{"formula": "CoRuSc4", "sg": "I422", "xc": "r2SCAN+SOC", "D(E) averaged from about 0.2 eV below to about 0.2 eV above E_F [states/eV per atom]": 0.927}
{"formula": "Pd6MnTi", "sg": "P4/mmm", "case": "under 10 GPa", "xc": "LDA", "D(E) averaged from about 0.2 eV below to about 0.2 eV above E_F [states/eV per atom]": 0.693, "spin polarisation in the vicinity of the Fermi level [%]": 29.66, "maximum site-projected spin moment [Bohr magnetons]": 3.670}
{"formula": "SnMn2Ge", "sg": "I4mm", "case": "(001) in-plane biaxial strain of +3%, no out-of-plane cell relaxation", "xc": "r2SCAN+SOC", "D(E) averaged from about 0.2 eV below to about 0.2 eV above E_F [states/eV per atom]": 0.789, "Fermi velocity averaged over the Fermi surface [10⁵ m/s]": 1.299, "elastic strain energy [meV per atom]": 26.51, "average in-plane stress (tensile positive) [GPa]": 8.739}
{"formula": "AsTe", "sg": "Fm-3m", "case": "-0.5% strain applied along the [001] axis", "xc": "r2SCAN+D3(BJ)", "D(E) averaged from about 0.2 eV below to about 0.2 eV above E_F [states/eV per atom]": 0.465, "Fermi velocity averaged over the Fermi surface [10⁵ m/s]": 16.13, "elastic strain energy [meV per atom]": 0.281, "σ_uniaxial (tensile > 0) [GPa]": -0.720}
{"formula": "Hf5Si", "sg": "Cmmm", "case": "under 5 GPa", "xc": "r2SCAN", "D(E) averaged from about 0.2 eV below to about 0.2 eV above E_F [states/eV per atom]": 0.802}
{"formula": "PbInTi4N2", "sg": "P-6m2", "xc": "r2SCAN", "D(E) averaged from about 0.2 eV below to about 0.2 eV above E_F [states/eV per atom]": 0.631}
{"formula": "Ta3Nb", "sg": "Cmcm", "xc": "LDA", "D(E) averaged from about 0.2 eV below to about 0.2 eV above E_F [states/eV per atom]": 1.360}
{"formula": "Er2NO", "sg": "R-3m", "xc": "PBEsol", "remark": "not the ground state; doubtful: the run may have ended in a false, metastable or unconverged electronic or spin state", "D(E) averaged from about 0.2 eV below to about 0.2 eV above E_F [states/eV per atom]": 3.299, "Fermi velocity averaged over the Fermi surface [10⁵ m/s]": 0.401, "spin polarisation in the vicinity of the Fermi level [%]": -97.76, "maximum site-projected spin moment [Bohr magnetons]": 2.558}
{"formula": "Ga2CuIr2FeTi2", "sg": "P-4m2", "case": "(001) biaxial strain, ε = -0.5%", "xc": "AM05", "D(E) averaged from about 0.2 eV below to about 0.2 eV above E_F [states/eV per atom]": 0.538, "spin polarisation in the vicinity of the Fermi level [%]": 22.67, "maximum site-projected spin moment [Bohr magnetons]": 0.908}
{"formula": "ZrHf2N2", "sg": "R3m", "case": "under 5 GPa", "xc": "PBEsol", "D(E) averaged from about 0.2 eV below to about 0.2 eV above E_F [states/eV per atom]": 0.436}
{"formula": "GaAuSTe", "sg": "P3m1", "xc": "rev-vdW-DF2", "D(E) averaged from about 0.2 eV below to about 0.2 eV above E_F [states/eV per atom]": 0.418}
{"formula": "MoN", "sg": "P63/mmc", "case": "shear strain of +4.5% between the [0001] and [11-20] directions", "xc": "HSE06", "D(E) averaged from about 0.2 eV below to about 0.2 eV above E_F [states/eV per atom]": 0.280, "elastic strain energy [meV per atom]": 16.75, "τ [GPa]": 11.97}
{"formula": "SbOBr2I", "sg": "C2/m", "xc": "LDA", "D(E) averaged from about 0.2 eV below to about 0.2 eV above E_F [states/eV per atom]": 0.387}
{"formula": "MoSrPO2", "sg": "P4/mmm", "case": "under 12 GPa", "xc": "revTPSS", "D(E) averaged from about 0.2 eV below to about 0.2 eV above E_F [states/eV per atom]": 0.298}
{"formula": "Al4CoCu2", "sg": "P4/mmm", "xc": "HISS", "D(E) averaged from about 0.2 eV below to about 0.2 eV above E_F [states/eV per atom]": 0.241, "G_VRH [GPa]": 75.03, "E_Hill [GPa]": 189.6, "elastic tensor component C11 [GPa]": 269.3, "elastic tensor component C12 [GPa]": 39.37, "elastic tensor component C13 [GPa]": 90.51}
{"formula": "Nb4TiTaGe4", "sg": "P4/m", "xc": "LDA", "D(E) averaged from about 0.2 eV below to about 0.2 eV above E_F [states/eV per atom]": 0.562}
{"formula": "Bi2FeNb6", "sg": "P-62m", "case": "(11-20) biaxial strain, ε = -1.5%", "xc": "HSEsol+SOC", "D(E) averaged from about 0.2 eV below to about 0.2 eV above E_F [states/eV per atom]": 0.558}
{"formula": "Ga2V6C", "sg": "P4/mmm", "xc": "AM05", "D(E) averaged from about 0.2 eV below to about 0.2 eV above E_F [states/eV per atom]": 0.729}
{"formula": "Al8GaSi", "sg": "P1", "xc": "WC", "D(E) averaged from about 0.2 eV below to about 0.2 eV above E_F [states/eV per atom]": 0.406}
{"formula": "Fe2NpSi2", "sg": "I4/mmm", "case": "(001) biaxial strain, ε = +4.5%", "xc": "r2SCAN", "remark": "doubtful: the cell isn't fully relaxed", "D(E) averaged from about 0.2 eV below to about 0.2 eV above E_F [states/eV per atom]": 0.962, "spin polarisation in the vicinity of the Fermi level [%]": 42.19, "maximum site-projected spin moment [Bohr magnetons]": 3.630, "elastic strain energy [meV per atom]": 114.8, "average in-plane stress (tensile positive) [GPa]": 12.51}
{"formula": "PdInF6", "sg": "C2/m", "xc": "PBEsol", "remark": "doubtful: the average over energy may be far from the value at the Fermi level itself, and can even change the other way", "D(E) averaged from about 0.2 eV below to about 0.2 eV above E_F [states/eV per atom]": 0.645}
{"formula": "Ga5N2Sb3", "sg": "R3m", "xc": "AM05", "D(E) averaged from about 0.2 eV below to about 0.2 eV above E_F [states/eV per atom]": 0.169}
{"formula": "Mn2V", "sg": "Fd-3m", "xc": "PBEsol", "D(E) averaged from about 0.2 eV below to about 0.2 eV above E_F [states/eV per atom]": 1.752}
{"formula": "Sn4Se5", "sg": "I4/m", "case": "+1.5% shear strain between [100] and [001]", "xc": "PBEsol", "D(E) averaged from about 0.2 eV below to about 0.2 eV above E_F [states/eV per atom]": 0.497, "elastic strain energy [meV per atom]": 0.186, "τ [GPa]": 0.154}